DFT results

According to r²SCAN, RhPTe [P2$_{1}$3, No. 198] (temperature: 600, doping: 21) has an electron complexity factor at 600 K and n = 10²¹ cm⁻³ of 4.7, a ratio of the maximum n-type power factor along the best axis to the worst-axis power factor at the same carrier concentration and 600 K of 1.0, a Fermi surface complexity factor at a hole concentration of 10²¹ cm⁻³ and 600 K of 5.6 and a p-type power factor anisotropy at 600 K (best-axis peak over worst-axis value at the same doping) of 1.0. At the r²SCAN level, Ni$_{3}$Co$_{2}$Ti$_{4}$ScLi$_{3}$Ge$_{5}$ [C2, No. 5] (temperature: 600, doping: 21) shows an electron complexity factor at 600 K and n = 10²¹ cm⁻³ of 1.1, a ratio of the maximum n-type power factor along the best axis to the worst-axis power factor at the same carrier concentration and 600 K of 3.5, a Fermi surface complexity factor at a hole concentration of 10²¹ cm⁻³ and 600 K of 2.3 and a p-type power factor anisotropy at 600 K (best-axis peak over worst-axis value at the same doping) of 1.1.